Simulation summary

We ran DFT (r2SCAN) on zinc-blende SnGe (remark: doubtful: it includes the strain energy of another functional's geometry) and found that its ΔEf is 0.04 eV atom⁻¹.

We ran DFT (PBEsol) on HgZnS2 (space group P63mc) (uniaxial [11-20] strain of +2.4%, laterally clamped) and found that its calculated electronic band gap is 0.30 eV.

When Na2La2O3Se (space group Imm2) is calculated with MACE-MPA-0 (machine-learned potential) (remark: without LO-TO splitting), the highest phonon wavenumber at q = 0 (without LO–TO splitting) is 418 cm-1.

We ran DFT (PBEsol) on NiIn2O4 (space group I4/mmm) (in the NiY2O4 lattice) and found that its DOS near EF (about ±0.2 eV) is 0.277 states/eV per atom, its spin polarisation near the Fermi level is -53.35 % and its largest atomic spin magnetic moment is 0.430 μ_B.

When a 2D sheet of MoSeTe (in-plane εxx = εyy = +1%) is calculated with SevenNet-0 (machine-learned potential), the total energy per atom referenced to zero strain is 2.208 meV per atom and the average in-plane stress (tensile positive) is 1.015 N/m.

We ran PET-MAD-S 1.6 (machine-learned potential) on HfNbP2 (space group P-3m1) (P-3m1 ordered phase, 25% dissimilar pairs) and found that its incompressibility is 155 GPa.

We ran DFT (PBE) on Ge3Hf3N8 (space group P-6) (-3% (0001) biaxial strain) and found that its volume per atom is 14.3 Å³/atom.

When In3GaAl2N6 (space group P3m1) is calculated with PET-OMat-S (machine-learned potential), the elastic constant C44 is 63.46 GPa.

When SnC (space group R3m) is calculated with DFT (r2SCAN), the calculated minimum direct energy gap is 0.906 eV.

When CdMgSn2O6 (space group R3) (+1.2% (11-20) biaxial strain) is calculated with hybrid DFT (HSE06) (remark: doubtful: it includes the strain energy of another functional's geometry), the total energy per atom referenced to zero strain is 8.096 meV per atom.

When TaSi3C2Ge2 (space group Cmm2) (at 5 GPa) is calculated with DFT (PBE), the DOS near EF (about ±0.2 eV) is 0.333 states/eV per atom.

When BaCu2O2 (space group I41/amd) (-4.5% equibiaxial strain in (100), other strain components zero) is calculated with mBJ, the calculated minimum direct energy gap is 1.351 eV.